{"compound": "KSO4", "space_group": "P-1, #2", "system": "neutral O-site vacancy (V(O)) (site 3 of 4), pure-element reservoirs, 24-atom supercell", "method": "HSE06", "remark": "doubtful: it relaxed to a cell whose proportions differ from the given one's by over 8%", "E_f [eV]": 2.51}
{"compound": "Bi2K2RbCs3", "space_group": "P3m1, #156", "method": "HSE06", "theoretical width of the largest electronic gap close to EF [eV]": 0.437, "theoretical energy gap between occupied and unoccupied states [eV]": 0.437}
{"compound": "AuZr3C", "space_group": "Cmcm, #63", "system": "neutral Zr-site vacancy (V(Zr)) (15-fold site), 30 atoms per supercell", "method": "PBEsol", "N(E) within ~0.4 eV of EF [states/eV per atom]": 0.742}
{"compound": "AlYO3", "space_group": "Pnma, #62", "system": "H replacing O (H(O)) (5-fold site), 4.17% H doping", "method": "LDA", "total spin magnetic moment of the cell [μB]": 1, "maximum site-projected spin moment [μB]": 0.194}
{"compound": "Al3Au2RhZrHf2", "space_group": "Amm2, #38", "system": "neutral Hf on the Au site (Hf(Au)), pure-element reservoirs, 36-atom supercell", "method": "r2SCAN+SOC", "remark": "doubtful: it includes the strain energy of another functional's geometry", "E_f [eV]": 3.74}
{"compound": "Ga4InNAs4", "space_group": "Cm, #8", "system": "(010)-oriented surface, 3.9 Å thick film", "method": "HSE06", "remark": "doubtful: it includes the strain energy of another functional's geometry", "E_surf [J m-2]": 0.36}
{"compound": "ScBaO3", "space_group": "Pm-3m, #221", "system": "Bi replacing Sc (Bi(Sc)), 1 out of 8", "method": "TM", "remark": "doubtful: it includes the strain energy of another functional's geometry", "substitution energy E_sub [eV]": 3.43}
{"compound": "W2S3Te", "system": "vanadium replacing W (next to 5 S and 1 Te) in a sheet, 1 out of 12", "method": "r2SCAN+D3(BJ)", "substitution energy E_sub [eV]": -0.21}
{"compound": "ScLu2YO6", "space_group": "R3, #146", "system": "P replacing O (P(O)) (site 1 of 2), 1 out of 24", "method": "r²SCAN", "total spin magnetic moment of the cell [μB]": 1, "maximum site-projected spin moment [μB]": 0.448}
{"compound": "WPt5Cu4", "space_group": "P4/mmm", "system": "(110) surface, 7.8 Å film", "method": "vdW-DF", "N(E) within ~0.2 eV of EF [states/eV per atom]": 0.621}
{"compound": "Sn2GaLa6", "space_group": "P-62m, #189", "system": "(10-10)-oriented surface, 21.2 Å thick film", "method": "HSE06", "N(E) within ~0.2 eV of EF [states/eV per atom]": 1.003}
{"compound": "Zn12Nb2TiTa", "space_group": "I4/mmm, #139", "method": "HSE06", "N(E) within ~0.4 eV of EF [states/eV per atom]": 0.350}
{"compound": "ZnTe", "space_group": "Pmmn, #59", "system": "(010)-oriented surface, 13.2 Å thick film", "method": "HSE06", "electron affinity [eV]": 3.23, "expt.": "ZnTe (cubic, F-43m): electron affinity 3.53 eV (298 K)"}
{"compound": "ZnMg5", "space_group": "R32, #155", "system": "Hg replacing Zn (Hg(Zn)), 1 out of 8", "method": "SCAN+rVV10", "remark": "doubtful", "N(E) within ~0.4 eV of EF [states/eV per atom]": 0.307}
{"compound": "AlAg3Au4", "space_group": "P4/mmm, #123", "system": "(110)-oriented surface, 10.5 Å thick film", "method": "r²SCAN", "remark": "doubtful", "N(E) within ~0.2 eV of EF [states/eV per atom]": 0.299}
{"compound": "hexagonal YGaO3", "space_group": "P63cm", "system": "Cd substituting for Y (site 1 of 2), 1 in 6", "method": "HSE06", "theoretical width of the largest electronic gap close to EF [eV]": 3.767, "theoretical energy gap between occupied and unoccupied states [eV]": 0.000, "total spin magnetic moment of the cell [μB]": 1, "maximum site-projected spin moment [μB]": 0.140}
{"compound": "AuLaGe", "system": "film with its surfaces parallel to the (11-20) planes, roughly 9 angstroms thick, using the ordered phase's crystallographic axes", "method": "HISS", "N(E) within ~0.2 eV of EF [states/eV per atom]": 0.438}
{"compound": "Ge6TeSe2S3", "space_group": "P1, #1", "method": "PBEsol", "theoretical density [g/cm3]": 5.255, "average nearest-neighbour interatomic distance [Å]": 2.563, "unit-cell edge length a [Å]": 6.731, "length of lattice vector b [Å]": 6.774, "lattice parameter c [Å]": 6.794, "mean bond length at the Se site for 6-fold coordination [Å]": 2.803}
{"compound": "GaCrAg2F8", "space_group": "Cmmm, #65", "system": "neutral Ag-site vacancy (V(Ag)), 24 atoms per supercell", "method": "r²SCAN", "total spin magnetic moment of the cell [μB]": 5, "maximum site-projected spin moment [μB]": 2.413}
{"compound": "Mg2YIn3", "space_group": "Cmmm", "system": "(100) surface, 6.8 Å film", "method": "HSE06", "remark": "doubtful: it includes the strain energy of another functional's geometry", "E_surf [J m-2]": 0.85}
{"compound": "perovskite MnGdO3", "system": "(001)-oriented surface, 10.6 Å thick film", "method": "HSE12", "remark": "not the ground state", "electron affinity [eV]": 3.40}
{"compound": "Al2Co3Mn", "space_group": "P4/mmm, #123", "system": "(101)-oriented surface, 8.0 Å thick film", "method": "PET-OMat-S (machine-learned potential)", "E_surf [J m-2]": 2.62}
{"compound": "Al3Pt2La2Mg", "space_group": "Cm, #8", "system": "(010)-oriented surface, 10.8 Å thick film", "method": "PBEsol", "N(E) within ~0.2 eV of EF [states/eV per atom]": 0.650}
{"compound": "Y2AuIn8", "space_group": "Cmmm", "method": "PBEsol", "unit-cell edge length a [Å]": 6.630, "length of lattice vector b [Å]": 6.642, "lattice parameter c [Å]": 11.87}